Computed values

BEEF-vdW predicts that orthorhombic Cl3 Li2 Tl1 [Immm, no. 71] has a formation energy of -1.70 eV per atom.

PBEsol+D3(BJ) gives rhombohedral Bi1 Cs1 S2 [R3m, no. 160] a formation energy of -0.95 eV per atom.

optB86b-vdW predicts that tetragonal Au2 Ba1 Mg1 Sn1 [I$\bar{4}$m2, no. 119] has a formation energy of -0.66 eV per atom.

RPA@r²SCAN predicts that tetragonal Si2 Ti1 V2 Zr1 [P4mm, no. 99] has a formation energy of -0.68 eV per atom.

r²SCAN gives tetragonal Al1 Cu1 Se4 Si1 [I$\bar{4}$, no. 82] a formation energy of -0.64 eV per atom.

DFT-LDA gives cubic Ag1 As1 Ca2 [Fm$\bar{3}$m, no. 225] (remark: doubtful: it includes the strain energy of another functional's geometry) a formation energy of -0.76 eV per atom.

OFR2 predicts that orthorhombic Mg1 Pd1 Zn1 [Amm2, no. 38] (remark: doubtful: it includes the strain energy of another functional's geometry) has a formation energy of -0.47 eV per atom.

HSE gives trigonal Br3 Cs1 K2 [P$\bar{3}$m1, no. 164] a formation energy of -1.93 eV per atom.

HSE predicts that Sr5CaAg4In2 [C2/m] has a formation energy of -0.31 eV per atom.

GGA-PBEsol gives orthorhombic Cu2 Ge1 Mg1 S2 Te2 [Fmm2, no. 42] a formation energy of -0.39 eV per atom.

GGA-PBEsol predicts that tetragonal Al2 Li1 Sc3 [P4/mmm, no. 123] has a formation energy of -0.28 eV per atom.

SG4 gives ZrTa5Pt2 [P-4m2] a formation energy of -0.45 eV per atom.

BLYP gives BaFeRhP2 [I-4m2] (remark: doubtful: it includes the strain energy of another functional's geometry) a formation energy of -0.80 eV per atom.

SevenNet-0 (machine-learned potential) gives cubic Li1 Ni2 Sb1 [Fm$\bar{3}$m, no. 225] a formation energy of -0.30 eV per atom.

GGA-PBEsol gives tetragonal In7 P1 Sb6 [I$\bar{4}$m2, no. 119] a formation energy of -0.07 eV per atom.

HSE predicts that monoclinic S2 Sn2 Te1 [C2/m, no. 12] (remark: doubtful: it includes the strain energy of another functional's geometry) has a formation energy of -0.24 eV per atom.